compound; space group; case; functional; Tr(κ_ph)/3 at 300 K at the HSE06 level [W/mK]; lattice thermal conductivity along the least conductive direction at 300 K (BTE, HSE06) [W/mK]; lattice thermal conductivity anisotropy ratio κ_max/κ_min at 300 K (BTE, HSE06); mean relative phonon linewidth at 300 K (BTE, HSE06) [%]; HSE06 BTE fraction of phonon thermal conductivity arising from intermode tunneling at 300 K [%]
CsRbGa₂TaO₅(AsO₄); P2₁, no. 4; temperature: 300; Boltzmann equation in the hybrid HSE06; 0.88; 0.74; 1.50; 6.95; 51.12